{"formula": "Ir2SeSF2", "sg": "Pm", "xc": "vdW-DF3-opt1", "energy relative to the composition-weighted average of IrSF and IrSeF in their R3m forms [meV atom⁻¹]": -0.307}